First-principles data

Compound  Space group  System  measured  Functional  Remark  Result
ordered Ta₀.₅Nb₀.₅Al₃  No. 65  v_Al× (site 1 of 3), biaxial ε_∥ = -0.75% on (010) ≡ {001}_tet, 32 atoms/cell, μ_i from the pure elements  -  DFT (PBE)  doubtful: it includes the strain energy of another functional's geometry  energy of formation 1.96 eV
InSe  No. 160  sheet, 2 ML  bulk InSe (rhombohedral, R3m): smallest direct gap = 1.35 eV  HSE06@PBE  -  calculated lowest direct band-gap energy E_dir 1.742 eV
hexagonal close-packed Lu  -  (11-20) face, 6.9 Å thick layer  -  DFT (PBEsol)  -  surface energy σ 1.24 J m-2
ScAlO₃  No. 161  -  ScAlO3 (perovskite, Pnma): density = 4.28 g/cm³  DFT (PBE)  -  theoretical density 3.963 g/cm^3; average nearest-neighbor distance 1.928 Å; unit cell dimension a 5.111 Å; lattice parameter c 13.32 Å; average nearest-neighbor distance around Sc (CN = 6) 2.142 Å
CoCu  No. 164  (10-10) face, 6.5 Å thick layer  -  DFT (PBE)  -  magnetic moment 0.85 μ_B/atom
wurtzite ZnS  P63mc  (11-20) surface, 5.8 Å film  -  DFT (PBE)  -  surface energy σ 0.39 J m-2
Li3PS4  I-42m  (100) surface, 8.4 Å film  -  PET-OMat-S (machine-learned potential)  -  surface energy σ 0.47 J m-2
Ga₂AlP₃  No. 156  v_Ga× (site 3 of 4), 48-atom cell, chemical potentials of the pure elements  -  MS2  doubtful: it includes the strain energy of another functional's geometry  energy of formation 4.40 eV
AlN  No. 216  (110) face, 6.2 Å thick layer  -  DFT (LDA)  doubtful: it includes the strain energy of another functional's geometry  surface energy σ 2.51 J m-2
TiCoNi2Al2  P3m1  (11-20) surface, 4.1 Å film  -  DFT (PBE)  -  surface energy σ 1.78 J m-2
Ge2InSbTe5  P3m1  neutral O interstitial, 36-atom cell, from the pure elements  -  MACE-MPA-0 (machine-learned potential)  doubtful: it includes the strain energy of another functional's geometry  energy of formation -1.01 eV
alpha-quartz BeF2  P3121  -  BeF2 (amorphous): density = 1.986 g/cm³ (298 K)  DFT (r2SCAN)  -  theoretical density 2.414 g/cm^3
Ti3Co3GeSi2  P31m  neutral Si vacancy, 27-atom cell, from the pure elements  -  DFT (PBE)  -  energy of formation 3.45 eV
ordered Zn₀.₂₅Cd₀.₇₅O  No. 215  v_O×, 32-atom cell, chemical potentials of the pure elements  -  DFT (r2SCAN)  -  energy of formation 2.62 eV
InAgTe₂  No. 113  (100) face, 14.7 Å thick layer  -  DFT (r2SCAN)  -  ionization potential (IP) 5.35 eV
B3AlN4  P3m1  (11-20) surface, 5.4 Å film  -  DFT (LDA)  -  ionization potential (IP) 5.81 eV
fluorite-type AuGa₂  -  (111) face, 14.3 Å thick layer  -  DFT (r2SCAN)  -  average DOS within approximately ±0.2 eV of the Fermi level 0.385 states/eV per atom
ordered Zr₀.₅Ti₀.₅N  No. 166  v_N×, 28-atom cell, chemical potentials of the pure elements  -  DFT (r2SCAN)  -  energy of formation 3.28 eV
AlGa₃AsP₃  No. 160  -  -  DFT (PBEsol)  -  volume per atom 20.8 Å^3/atom
ordered Si₀.₅Ge₀.₅  No. 1  -  -  DFT (PBE)  -  formation enthalpy 0.18 eV atom⁻¹
In₃P₂Sb  No. 21  -  -  PET-OMAD-S+D3(BJ) (machine-learned potential)  -  bulk modulus B 60 GPa
AuTeI  No. 14  (001) face, 14.3 Å thick layer  -  PET-OMat-S (machine-learned potential)  -  surface energy σ 0.09 J m-2
Ta₂MoCo  No. 225  (110) face, 4.5 Å thick layer  -  DFT (PBE)  -  surface energy σ 2.43 J m-2
antifluorite Mg2Ge  Fm-3m  -  band gap = 0.57 eV (CaF2 type, indirect, optical)  DFT (r2SCAN)  -  calculated largest gap near E_F 0.439 eV; calculated HOMO-LUMO energy gap ΔE_HL 0.439 eV
HfScN2  P4/mmm  -  -  HSE03  -  calculated band gap 0.00 eV
Bi₂Te₂Se  No. 166  -  -  PET-OMat-S+D3(BJ) (machine-learned potential)  -  volume per atom 31.6 Å^3/atom
HfSnSe₄  No. 10  S_Se (next to 2 Hf and 1 Sn), 1 out of 16  -  PBE+D3(BJ)  -  average DOS within approximately ±0.4 eV of the Fermi level 0.216 states/eV per atom
WSi₂  -  (110) film, roughly 11 Å in thickness, outermost W sites occupied by Nb  -  DFT (PBE)  -  average DOS within approximately ±0.2 eV of the Fermi level 0.411 states/eV per atom
ordered MoS₁.₅Se₀.₅  No. 8  sheet, 2 ML  -  DFT (LDA)  doubtful  CBM depth below vacuum 4.84 eV
Fe₂TaVO₈  No. 38  -  -  hybrid DFT (HSE06)  -  magnetic moment 0.83 μ_B/atom
HfO2  -  (001) film, about 10 Å thick  -  DFT (r2SCAN)  -  ionization potential (IP) 7.58 eV
PtInAl  F-43m  neutral Pt vacancy, 24-atom cell  -  DFT (PBEsol)  -  mean radial displacement of the defect's first coordination shell (positive outward) -0.056 Å; largest displacement of a host atom 0.311 Å